At the detailed balance with unit sticking on rev-vdW-DF2 level, Al(N(CH3)2)3 adsorbed on Al/Cu-terminated η2-CuAl(001) (axes b < c < a) (remark: this method missed its lab check on binding energies) shows a desorption rate constant at 200 °C, log10(k/s⁻¹) of -12.4, a desorption rate constant at 300 °C, log10(k/s⁻¹) of -6.9 and a desorption rate constant at 400 °C, log10(k/s⁻¹) of -3.1.
At the detailed balance with unit sticking on r2SCAN+rVV10//rev-vdW-DF2 level, Al(CH3)3 adsorbed on Al-terminated NiAl(100) (remark: the same calculation in rev-vdW-DF2 missed its lab check on binding energies; some starts fell apart, so it may be short-lived) shows a desorption rate constant at 200 °C, log10(k/s⁻¹) of 0.9, a desorption rate constant at 300 °C, log10(k/s⁻¹) of 3.9 and a desorption rate constant at 400 °C, log10(k/s⁻¹) of 6.0.
At the detailed balance with unit sticking on r2SCAN+rVV10//rev-vdW-DF2 level, SiH(CH3)3 adsorbed on the Pt (111) facet (remark: the same calculation in rev-vdW-DF2 missed its lab check on binding energies) shows a desorption rate constant at 200 °C, log10(k/s⁻¹) of 8.4, a desorption rate constant at 300 °C, log10(k/s⁻¹) of 9.6 and a desorption rate constant at 400 °C, log10(k/s⁻¹) of 10.4.
According to detailed balance with unit sticking on RPBE//rev-vdW-DF2, AlH2(CH3) adsorbed on the Al/Ru termination of RuAl(110) (remark: the same calculation in rev-vdW-DF2 missed its lab check on binding energies; a bond is so stretched that an adsorbate may be little more than its pieces) has a desorption rate constant at 200 °C, log10(k/s⁻¹) of -18.8, a desorption rate constant at 300 °C, log10(k/s⁻¹) of -12.7 and a desorption rate constant at 400 °C, log10(k/s⁻¹) of -8.5.
According to detailed balance with unit sticking on r2SCAN+rVV10//rev-vdW-DF2, SiI3CH3 on a C54 TiSi2(131) surface terminated by both Si and Ti atoms (indexed with a < b < c) (remark: the same calculation in rev-vdW-DF2 missed its lab check on binding energies; an adsorbate has partly split; some starts fell apart, so it may be short-lived) has a desorption rate constant at 200 °C, log10(k/s⁻¹) of -10.7, a desorption rate constant at 300 °C, log10(k/s⁻¹) of -6.0 and a desorption rate constant at 400 °C, log10(k/s⁻¹) of -2.7.
According to detailed balance with unit sticking on RPBE//rev-vdW-DF2, CH2CHCHCH2 adsorbed on the Ir (100) facet (remark: the same calculation in rev-vdW-DF2 missed its lab check on binding energies) has a desorption rate constant at 200 °C, log10(k/s⁻¹) of 0.5, a desorption rate constant at 300 °C, log10(k/s⁻¹) of 3.6 and a desorption rate constant at 400 °C, log10(k/s⁻¹) of 5.8.
According to detailed balance with unit sticking on RPBE//rev-vdW-DF2, CH2CHNH2 adspecies on the Al termination of Ni2Al3(10-11) (remark: the same calculation in rev-vdW-DF2 missed its lab check on binding energies) has a desorption rate constant at 200 °C, log10(k/s⁻¹) of 2.7, a desorption rate constant at 300 °C, log10(k/s⁻¹) of 5.4 and a desorption rate constant at 400 °C, log10(k/s⁻¹) of 7.3.
According to detailed balance with unit sticking on r2SCAN+rVV10//rev-vdW-DF2, AlH2(acac) on Co(0001) (acac: acetylacetonate) (remark: the same calculation in rev-vdW-DF2 missed its lab check on binding energies; some starts fell apart, so it may be short-lived) has a desorption rate constant at 200 °C, log10(k/s⁻¹) of -2.1, a desorption rate constant at 300 °C, log10(k/s⁻¹) of 1.6 and a desorption rate constant at 400 °C, log10(k/s⁻¹) of 4.2.
According to detailed balance with unit sticking on optB88-vdW//rev-vdW-DF2, CoF2 adsorbed on the Co/Si termination of CoSi2(110) (remark: the same calculation in rev-vdW-DF2 missed its lab check on binding energies; some starts fell apart, so it may be short-lived) has a desorption rate constant at 200 °C, log10(k/s⁻¹) of -10.5, a desorption rate constant at 300 °C, log10(k/s⁻¹) of -5.7 and a desorption rate constant at 400 °C, log10(k/s⁻¹) of -2.4.
At the detailed balance with unit sticking on rev-vdW-DF2 level, BH2Cl adsorbed on the Rh (100) facet (remark: this method missed its lab check on binding energies; some starts fell apart, so it may be short-lived) shows a desorption rate constant at 200 °C, log10(k/s⁻¹) of -6.3, a desorption rate constant at 300 °C, log10(k/s⁻¹) of -2.3 and a desorption rate constant at 400 °C, log10(k/s⁻¹) of 0.5.